Simulation summary

## trigonal Hf3Nb2Se9Te [P3m1]
HSE06 hybrid DFT results
theoretical band gap: 0.00 eV

## trigonal LaLuCu2Ni2 [P-3m1]
HSE06 hybrid DFT results
theoretical band gap: 0.00 eV

## HP1-SiS2
r2SCAN+rVV10 results
theoretical band gap: 3.58 eV

## Co7Ni2 [P-31m]
HISS results
theoretical band gap: 0.00 eV

## tetragonal LaCrCl2F4 [I4/mmm], (110)-layered antiferromagnetic order
PBE0 results
theoretical band gap: 4.91 eV

## Ni12AlSi3 [P4/mmm]
BEEF-vdW results
theoretical band gap: 0.00 eV

## orthorhombic SrSc2S3O [Cmc21], (001) plane strained biaxially by +0.75%
DFT (PBEsol) results
theoretical band gap: 0.81 eV

## rhombohedral CaNiF6 [R-3], (11-20) plane strained biaxially by +3.6%
r2SCAN meta-GGA results
theoretical band gap: 2.09 eV

## rhombohedral CdGa4Sb4Se [R3m]
r2SCAN meta-GGA results
theoretical band gap: 0.38 eV

## AcCd2BiO6 [R3], -3.6% biaxial strain in the (0001) plane, other dimensions held
mBJ results
theoretical band gap: 2.60 eV

## monoclinic CaCuO2 [P21/m], external pressure of 2 GPa
HSE06 hybrid DFT results
theoretical band gap: 0.00 eV
experiment: CaCuO2 (P4/mmm) at ambient pressure: band gap = 1.5 eV

## monoclinic MgCd2Te3 [Cc]
MN12-SX results
theoretical band gap: 2.08 eV

## BaTiO3 [Amm2], +3% shear strain between [010] and [100]
DD-RSH-CAM results
theoretical band gap: 5.01 eV
experiment: unstrained BaTiO3 (tetragonal, P4mm): band gap = 3.2 eV

## monoclinic C4H6 [C2/m], (001) plane strained biaxially by -1.5%
rVV10 results
theoretical band gap: 4.44 eV

## PtN2 [Pa-3]
LAK results
theoretical band gap: 1.92 eV

## orthorhombic CaSnBi2O8 [Immm]
r2SCAN meta-GGA results
theoretical band gap: 0.00 eV

## triclinic C9H6FNO3Se [P-1]
TASK results
theoretical band gap: 3.73 eV

## C3H6CrN2O6 [P21/m], at 1 GPa
rVV10 results
theoretical band gap: 1.24 eV

## orthorhombic NbV2Si [Ama2]
HISS+SOC results
theoretical band gap: 0.00 eV

## trigonal CsTlZn2Sb2 [P-3m1]
N12-SX results
theoretical band gap: 0.47 eV

## triclinic Hf2ZrSnS8 [P1], external pressure of 1 GPa
r2SCANh results
theoretical band gap: 1.39 eV

## In3Ga4AlAs8 [Pm], +1% biaxial strain in the (010) plane
r2SCAN meta-GGA results
theoretical band gap: 0.17 eV

## triclinic Na4AuI2Cl [P-1]
PBEsol+D3 results
theoretical band gap: 2.17 eV

## CoPt [P-3m1]
PBEsol+SOC results
theoretical band gap: 0.00 eV
experiment: CoPt (P4/mmm): band gap = 0 eV (metallic, no gap)

## cubic TiPtPb [F-43m]
LDA+SOC results
theoretical band gap: 0.64 eV

## VOBr3 [Aem2]
DD-RSH-CAM results
theoretical band gap: 4.60 eV

## cubic Ti4Co3IrSb4 [P-43m]
GW (G₀W₀@HSE06) results
theoretical band gap: 1.39 eV

## Li2CdSiTe4 [I-42m]
HSE12s results
theoretical band gap: 2.12 eV

## rhombohedral Y2IrPd3 [R-3m]
rSCAN results
theoretical band gap: 0.00 eV

## trigonal Ba3FeSn2O9 [P-3m1], external pressure of 5 GPa
PBEsol+DMFT results
theoretical band gap: 0.00 eV

## cubic Hf3N4 [I-43d], (110) biaxial strain, ε_∥ = +3%, ε_⊥ = 0
HSE06 hybrid DFT results
theoretical band gap: 1.97 eV
experiment: unstrained Hf3N4 (cubic (c-Hf3N4), I-43d): band gap = 1.8 eV

## VSe [P63/mmc], +2.4% uniaxial strain along [1-100], other dimensions held
HSE06 hybrid DFT results
remark: not the ground state; doubtful
theoretical band gap: 1.23 eV